Within r²SCAN+rVV10, a N dopant on an O site (N_O) in monoclinic Rb2IrO2F4 [C2/m] (site fraction 1/8) is found to have a total spin moment ms of the cell of 3 μ_B and a largest local spin magnetic moment μ_spin of 0.358 μ_B.
A neutral Sb vacancy in Mg2ScSbO6 [R3] (40-atom cell) was studied in PBEsol, where its total spin moment ms of the cell equals 5 μ_B and its largest local spin magnetic moment μ_spin equals 0.622 μ_B.
Ta substituting for V in a sheet of HfZrVS6 (1 in 4) was studied in PBEsol, where its total spin moment ms of the cell equals 4 μ_B and its largest local spin magnetic moment μ_spin equals 1.104 μ_B.
Within r²SCAN, As substituting for O (site 3 of 3) in Ba2LaRuO6 [P-1] (1 in 18) (remark: not the ground state) is found to have a total spin moment ms of the cell of 8 μ_B and a largest local spin magnetic moment μ_spin of 1.668 μ_B.
A Se dopant on a Sb site (Se_Sb) in trigonal CsSnSb [P3m1] (site fraction 1/9) was studied in LDA (remark: doubtful), where its total spin moment ms of the cell equals 0.037 μ_B and its largest local spin magnetic moment μ_spin equals 0.006 μ_B.
A P dopant on an O site (P_O) (site 3 of 7) in monoclinic La2Zr2GeO9 [C2/m] (site fraction 1/18) was studied in TASK, where its total spin moment ms of the cell equals 1 μ_B and its largest local spin magnetic moment μ_spin equals 0.389 μ_B.
Within TASK, a neutral Ga-site vacancy (V_Ga) (next to 3 As and 1 P) in trigonal ordered Ga0.75Al0.25P0.25As0.75 [P3m1] (32 atoms per supercell) (remark: doubtful: the moment doesn't fit the electron count, so bands are partly filled on this k-mesh) is found to have a total spin moment ms of the cell of 1.111 μ_B and a largest local spin magnetic moment μ_spin of 0.287 μ_B.
A Sn dopant on a Te site (Sn_Te) in rock-salt lead telluride [Fm-3m] (site fraction 1/16) was studied in M05-2X, where its total spin moment ms of the cell equals 2 μ_B and its largest local spin magnetic moment μ_spin equals 0.551 μ_B.
Within r²SCAN+D3(BJ)-ATM, a Sb dopant on a Te site (Sb_Te) in monoclinic K2PtTe2 [C2/m] (site fraction 1/14) is found to have a total spin moment ms of the cell of 1 μ_B and a largest local spin magnetic moment μ_spin of 0.241 μ_B.
Within PBEsol, a Re dopant on a Mn site (Re_Mn) in orthorhombic Ca3Mn2O7 [Cmc2_1] (site fraction 1/8) (remark: not the ground state; doubtful: the moment doesn't fit the electron count, so bands are partly filled on this k-mesh) is found to have a total spin moment ms of the cell of 20.45 μ_B and a largest local spin magnetic moment μ_spin of 2.581 μ_B.
N substituting for O (next to 3 Nb) in TaNbO5 [P21/m] (5% N) was studied in PBEsol (remark: doubtful: the moment doesn't fit the electron count, so bands are partly filled on this k-mesh), where its total spin moment ms of the cell equals 0.876 μ_B and its largest local spin magnetic moment μ_spin equals 0.409 μ_B.
Within PBEsol+SOC, a Re dopant on an Ag site (Re_Ag) in chalcopyrite silver aluminum sulfide (site fraction 1/8) (remark: doubtful: the moment doesn't fit the electron count, so bands are partly filled on this k-mesh) is found to have a total spin moment ms of the cell of 1.83 μ_B, a largest local spin magnetic moment μ_spin of 1.076 μ_B and a maximum on-site orbital magnetic moment (absolute value) of 0.022 μ_B.
Within r²SCAN, an Ag dopant on a Ca site (Ag_Ca) in cubic rubidium calcium hydride [Pm-3m] (site fraction 1/8) is found to have a total spin moment ms of the cell of 1 μ_B and a largest local spin magnetic moment μ_spin of 0.267 μ_B.
A neutral At-site vacancy (V_At) (2-fold site) in triclinic HfAt4 [P-1] (30 atoms per supercell) was studied in r²SCAN+D3(BJ)-ATM, where its total spin moment ms of the cell equals 1 μ_B and its largest local spin magnetic moment μ_spin equals 0.310 μ_B.
Within PBEsol, a neutral Hf-on-Al antisite defect (Hf_Al) (site 2 of 2) in rhombohedral Sr3Al2Hf3O12 [R3] (40 atoms per supercell) (remark: doubtful) is found to have a total spin moment ms of the cell of 0.467 μ_B and a largest local spin magnetic moment μ_spin of 0.044 μ_B.
A neutral F-site vacancy (v_F) in trigonal CaInVF6 [P312] (27 atoms per supercell) was studied in PBEsol, where its total spin moment ms of the cell equals 7 μ_B and its largest local spin magnetic moment μ_spin equals 1.893 μ_B.
Within MGGAC, a neutral K-site vacancy (V_K) in trigonal potassium hexafluoropalladate(IV) [P-3m1] (27 atoms per supercell) is found to have a total spin moment ms of the cell of 1.002 μ_B and a largest local spin magnetic moment μ_spin of 0.141 μ_B.
A neutral P-on-S antisite defect (P_S) in a sheet of YZnPS (32 atoms per supercell) was studied in r²SCAN, where its total spin moment ms of the cell equals 1 μ_B.
Within r²SCAN+rVV10, a neutral Ni vacancy (site 2 of 2) in MgNi2IrO6 [R3] (40-atom cell) is found to have a total spin moment ms of the cell of 8 μ_B and a largest local spin magnetic moment μ_spin of 1.256 μ_B.
Within SCAN+rVV10, a neutral K-site vacancy (V_K) (3-fold site) in cubic potassium bismuthate [Pn-3] (60 atoms per supercell) is found to have a total spin moment ms of the cell of 1 μ_B and a largest local spin magnetic moment μ_spin of 0.044 μ_B.
Within r²SCAN+rVV10, a Pt dopant on a Ge site (Pt_Ge) in rhombohedral GST124 [R3m] (site fraction 1/4) (remark: doubtful) is found to have a total spin moment ms of the cell of 1.999 μ_B and a largest local spin magnetic moment μ_spin of 0.426 μ_B.
A Nb dopant on a Si site (Nb_Si) in zinc silicate-V (site fraction 1/4) was studied in r²SCAN, where its total spin moment ms of the cell equals 0.969 μ_B and its largest local spin magnetic moment μ_spin equals 0.681 μ_B.
Within mBJ, a neutral Al-site vacancy (V_Al) (4-fold site) in θ-alumina (30 atoms per supercell) is found to have a total spin moment ms of the cell of 3 μ_B and a largest local spin magnetic moment μ_spin of 0.770 μ_B.
A Ce dopant on a Ba site (Ce_Ba) in cubic perovskite BaMoO3 (x_Ce = 25%) was studied in PBEsol (remark: doubtful), where its total spin moment ms of the cell equals 1.171 μ_B.
Within MS1, Er substituting for In in InSb [P3m1] (1 in 18) is found to have a total spin moment ms of the cell of 2.958 μ_B and a largest local spin magnetic moment μ_spin of 2.758 μ_B.
Within WC, Pd substituting for Ta in Ta2O5 [Cmmm] (1 in 8) is found to have a total spin moment ms of the cell of 0.966 μ_B and a largest local spin magnetic moment μ_spin of 0.240 μ_B.
Within MS1, a Bi dopant on a Sn site (Bi_Sn) in Ruddlesden–Popper Ba3Sn2O7 (site fraction 1/4) (remark: doubtful) is found to have a total spin moment ms of the cell of 0.374 μ_B and a largest local spin magnetic moment μ_spin of 0.080 μ_B.
A Sb dopant on a Ca site (Sb_Ca) in K2NiF4-type dicalcium silicate (site fraction 1/10) was studied in PBEsol, where its total spin moment ms of the cell equals 1 μ_B and its largest local spin magnetic moment μ_spin equals 0.168 μ_B.
Within rVV10, monoclinic VIn7Se8 [Cm] (widely separated impurity pair) is found to have a total spin moment ms of the cell of 4 μ_B, a largest local spin magnetic moment μ_spin of 1.777 μ_B and an energy change ΔE on forming the pair from isolated defects of -0.067 eV.
The neutral F interstitial (F_i) in tetragonal ordered Ga0.75Al0.25Sb [P-4m2] (32 atoms per supercell) was studied in PBEsol (remark: doubtful), where its total spin moment ms of the cell equals 0.332 μ_B and its largest local spin magnetic moment μ_spin equals 0.078 μ_B.
Within PBEsol, an As dopant on a S site (As_S) (site 1 of 2) in rhombohedral Cd7S4Se3 [R3] (site fraction 1/8) (remark: doubtful: the moment doesn't fit the electron count, so bands are partly filled on this k-mesh) is found to have a total spin moment ms of the cell of 0.703 μ_B and a largest local spin magnetic moment μ_spin of 0.116 μ_B.
Within AM05+SOC, a neutral Ti-site vacancy (V_Ti) (site 1 of 2) in tetragonal ordered Sr0.5Ca0.5TiN2 [P4mm] (32 atoms per supercell) (remark: doubtful: the moment doesn't fit the electron count, so bands are partly filled on this k-mesh) is found to have a total spin moment ms of the cell of 3.105 μ_B, a largest local spin magnetic moment μ_spin of 0.707 μ_B and a maximum on-site orbital magnetic moment (absolute value) of 0.006 μ_B.